First-principles data

formula & case & functional & remark & IR intensity per cell with the field normal to the surface [km/mol] \\
\hline
hydroxylated (0001) surface of α-Al2O3 at a bridging OH coverage of 15.3 nm⁻² & band of the bend of OH bonded to two Al (the higher in wavenumber of 2 such; one mode per cell) at the reacting site before the step O-H* + SiH2Cl2 → O-SiH2Cl* + HCl, 1.4 nm² cell & GGA-PBEsol & not checked against measurements & 1.2 \\
Si(001)-(2×1):H surface & band of the Ge-H stretch of GeH2 bonded to two Si (4 modes per cell) at the reacting site before the step H* + H* → H2(g) (with one atom from each of two neighbouring top atoms that aren't dimerised (GeH-H and GeH-H); each site atom also has an outer H), 2.4 nm² cell & GGA-PBEsol & not checked against measurements & 35 \\
α-cristobalite SiO2(101) with 4.9 single silanols per nm² & band of the antisymmetric Si-O stretch of O bonded to two Si (one mode per cell) at the reacting site after the step O-H* + SiPh(OMe)3 → O-SiPh(OMe)2* + MeOH, 1.6 nm² cell & r²SCAN+rVV10 & not checked against measurements; the product may have lower forms & 260 \\
(0001) surface of β-Si3N4 bearing 6.0 NH2 and 6.0 NH per square nanometer & band of the rock of NH2 bonded to Si (4 modes per cell) at the reacting site before the step N-H* + SiMe3(NMe2) → N-SiMe2(NMe2)* + CH4, 1.5 nm² cell & rev-vdW-DF2 & not checked against measurements & 3.8 \\